Computed values

PBEsol ΔSCF on r²SCAN+rVV10 geometries predicts that a surface As atom (bonded to H and 3 In; 0.3 Å below the adsorbate-free surface's top heavy atom) beside the adsorbed product of the step N2H4 → NHNH2* + H* (N2H4 dissociates at a bond to H) on InAs(110) (clean surface) (coverage 0.64 × 10¹⁴ cm⁻²) (remark: its lab check passed, but had no case like this; its calibration, in a metal, may not carry over; the product may have lower forms) has a core-level As 3d5/2 binding energy (from the vacuum level of the adsorbate-free surface, calibrated to one measured line) of 46.01 eV.